According to r2SCAN, TaW2C2N in Amm2 (no spin) has a calculated band gap of 0.00 eV.
According to vdW-DF-cx, WMoTe4 in #6 has a calculated band gap of 0.79 eV.
According to HSE06, CsAgPt3Se4 in #191 has a calculated band gap of 1.39 eV.
According to HSE06+D3, Cs3Be2AsS2 in #12 has a calculated band gap of 2.66 eV.
At the an optimally tuned hybrid with spin-orbit coupling level, Ta3NbO4(AsO4)4 in #75 shows a calculated band gap of 5.76 eV.
According to r²SCAN+rVV10, HfSe in #109 has a calculated band gap of 0.00 eV.
At the HSE06 level, Ga4GeSiTe4 in #156 shows a calculated band gap of 0.95 eV.
According to HSE06, MnAl31O47F in #1 has a calculated band gap of 4.82 eV.
At the HSE06 level, Na3CdSbO5 in #2 shows a calculated band gap of 3.49 eV.
According to r2SCAN, ReAlSi in #107 has a calculated band gap of 0.43 eV.
According to HSE06, Bi2Hf5Ti17O48 in #3 has a calculated band gap of 2.25 eV.
At the HSEsol level, MgZnTe2 in #115 shows a calculated band gap of 2.47 eV.
At the HSE06 level, AuTaS3 in #63 shows a calculated band gap of 0.29 eV.
According to r2SCAN, LuScTi4Ni8Pd10 in #123 has a calculated band gap of 0.00 eV.
At the HSE06 level, Tl3ScIn2Se6 in #12 shows a calculated band gap of 0.40 eV.
According to r2SCAN, ZrW3Zn in P4mm has a calculated band gap of 0.00 eV.